Simulation summary

Within PBE, Al₄GaInN₆ (Pm) is found to have an excess enthalpy over a mechanical mixture of Pm GaAl₂N₃ and Pm InAl₂N₃ of 10.59 meV/atom.